## Ba7 Hf6 Nb2 O24 (#166)
HSE results
magnetic moment: 0.0 μB per atom